Calculated properties

orthorhombic CuIr₃ (Cmmm)
functional: PET-MAD-S 1.6 (machine-learned potential)
enthalpy of formation: 0.13 eV atom⁻¹

TiSnSe4 (C2/m)
functional: HSE06+D3(BJ)
enthalpy of formation: -0.79 eV atom⁻¹

orthorhombic ordered La₂Se₁.₅S₁.₅ (Pmc2₁)
functional: MACE-MPA-0+D3(BJ) (machine-learned potential)
enthalpy of formation: -2.23 eV atom⁻¹

stannite Cu₂Se₄SnZn
functional: DFT-LDA
remark: doubtful: it includes the strain energy of another functional's geometry
enthalpy of formation: -0.35 eV atom⁻¹
lab value: Cu2Se4SnZn (I-4): formation enthalpy -391.91 kJ/mol (298 K, calorimetry from elements)

orthorhombic CuLa₂Pd (Amm2)
functional: r2SCAN+rVV10
enthalpy of formation: -0.47 eV atom⁻¹

hexagonal GeInN₂Ti₄ (P6̄m2)
functional: r2SCAN+D3(BJ)-ATM
enthalpy of formation: -1.29 eV atom⁻¹

rhombohedral AlO₆Sc₂Y (R3̄)
functional: r²SCAN
enthalpy of formation: -3.58 eV atom⁻¹

orthorhombic ordered Sn₀.₄Si₀.₂Ge₀.₄ (Imm2)
functional: SOGGA11
enthalpy of formation: 0.07 eV atom⁻¹

rhombohedral HgMn₄S₂Te₃ (R3m)
functional: GGA-PBEsol
remark: not the ground state
enthalpy of formation: -0.06 eV atom⁻¹

MgScPtCu (F-43m)
functional: r²SCAN
enthalpy of formation: -0.72 eV atom⁻¹

TiTa3 (Cmcm)
functional: PET-OMat-S (machine-learned potential)
enthalpy of formation: 0.05 eV atom⁻¹

rhombohedral AsB₄PSb₂ (R3m)
functional: HSE
enthalpy of formation: 0.12 eV atom⁻¹